Compound & Space group & Functional & Computed bandgap [eV] & measured \\
\hline
2H-tungsten disulfide & - & DD-r2SCANH with spin-orbit coupling & 1.5 & band gap = 1.35 eV (2H, single crystal, 300 K, indirect, optical absorption) \\
Rb2LiYCl6 & I4/m & HSE06 & 6.5 & - \\